First-principles data

When the gas-phase dissociative electron attachment e⁻ + ScMe → Sc + CH3⁻ is calculated with ωB97M-V//ωB97X-D3(BJ) (remark: not checked against measurements; spin-contaminated), the thermochemical threshold Eth(0 K) is 2.21 eV.
We ran CCSD(T)//ωB97X-D3(BJ) on the gas-phase dissociative ionization e⁻ + TaMe3 → TaMe2⁺ + CH3 + 2 e⁻ (remark: not checked against measurements; a ground state's spin is unsure) and found that its thermochemical threshold Eth(0 K) is 9.77 eV.
We ran ωB97M-V//ωB97X-D3(BJ) on the gas-phase ion-pair formation e⁻ + MoH2F3 → MoHF3⁺ + H⁻ + e⁻ (remark: not checked against measurements) and found that its thermochemical threshold Eth(0 K) is 10.52 eV.
When the gas-phase ion-pair formation e⁻ + Se(NMe2)(OH) → Se(NMe2)⁺ + OH⁻ + e⁻ is calculated with r2SCAN-D4//ωB97X-D3(BJ) (remark: not checked against measurements), the thermochemical threshold Eth(0 K) is 8.62 eV.
We ran r2SCAN-D4//ωB97X-D3(BJ) on the gas-phase dissociative electron attachment e⁻ + SnCl3(OPh) → SnCl3⁻ + OPh (remark: not checked against measurements) and found that its thermochemical threshold Eth(0 K) is -1.88 eV.
We ran r2SCAN-D4//ωB97X-D3(BJ) on the gas-phase dissociative ionization e⁻ + Ge(vinyl) → Ge + C2H3⁺ + 2 e⁻ (remark: not checked against measurements; an atom's spin-orbit lowering may be too small) and found that its thermochemical threshold Eth(0 K) is 11.69 eV.
We ran r2SCAN-D4//ωB97X-D3(BJ) on the electron-induced loss of a singly charged fluorine cation from gas-phase SiF(NCO) leaving neutral Si(NCO) and 2 free electrons (remark: not checked against measurements) and found that its thermochemical threshold Eth(0 K) is 23.74 eV.
When the gas-phase dissociative electron attachment e⁻ + SiHBrI2 → SiHI2 + Br⁻ is calculated with ωB97M-V//ωB97X-D3(BJ) (remark: not checked against measurements), the thermochemical threshold Eth(0 K) is 0.50 eV.